an optimally tuned hybrid (PBE-based, with a spin-orbit correction) predicts that CaZnSi₂O₆ clinopyroxene has a calculated smallest vertical gap minus fundamental gap at the optimally tuned hybrid level of 0.20 eV.
an optimally tuned hybrid (PBE-based) predicts that P2O3 in Fdd2 has a calculated smallest vertical gap minus fundamental gap at the optimally tuned hybrid level of 0.00 eV, a tuned short-range exact-exchange admixture of 43.0 % and a spatial spread of the Wannier orbital on which the hybrid functional is tuned of 2.71 Å².
an optimally tuned hybrid (PBE-based, with a spin-orbit correction) gives delafossite CuAlO₂ in R3̄m a calculated smallest vertical gap minus fundamental gap at the optimally tuned hybrid level of 0.48 eV.
an optimally tuned hybrid (PBE-based, with a spin-orbit correction) gives GaGe₂P in R3m a calculated smallest vertical gap minus fundamental gap at the optimally tuned hybrid level of 0.13 eV.
an optimally tuned hybrid (PBE-based, with a spin-orbit correction) predicts that BaZrO3 in Imma has a calculated smallest vertical gap minus fundamental gap at the optimally tuned hybrid level of 0.00 eV.
an optimally tuned hybrid (PBE-based, with a spin-orbit correction) gives Ba₆CdSn₃Nb₂O₁₈ in I4/m a calculated smallest vertical gap minus fundamental gap at the optimally tuned hybrid level of 0.00 eV.
an optimally tuned hybrid (PBE-based, with a spin-orbit correction) gives thortveitite-type Mg₂As₂O₇ in C2/m a calculated smallest vertical gap minus fundamental gap at the optimally tuned hybrid level of 0.00 eV.
an optimally tuned hybrid (PBE-based) predicts that NO₂ClF₂ in P1̄ has a calculated smallest vertical gap minus fundamental gap at the optimally tuned hybrid level of 0.09 eV, a tuned short-range exact-exchange admixture of 57.5 % and a spatial spread of the Wannier orbital on which the hybrid functional is tuned of 1.82 Å².